Computed values

formula & symmetry & functional & bulk modulus B$_{0}$ [GPa] \\
\hline
La5Y3S8 & R-3m & PET-MAD-S 1.6+D3(BJ) (machine-learned potential) & 82 \\
HfZr$_{3}$SiC$_{2}$ & Cmcm & PBEsol & 175 \\
intermetallic MoCoNi$_{2}$ & I4/mmm & PET-OMat-S (machine-learned potential) & 227 \\
ZnGaNO & Pmc2$_{1}$ & PBEsol & 161 \\